First-principles data

formula  space group  functional  V$_{zz}$(Cs) [×10²¹ V/m²]  quadrupole asymmetry parameter for cesium  abs(C$_Q$) for Cs [MHz]  Cs NQR frequency ν$_{NQR}$ (highest line) [MHz]  V$_{zz}$(I) [×10²¹ V/m²]  quadrupole asymmetry parameter for iodine
PtCs$_2$I$_4$Br$_2$  I4/mmm  r2SCAN+rVV10  -0.78  0.00  0.064  0.014  82.2  0.02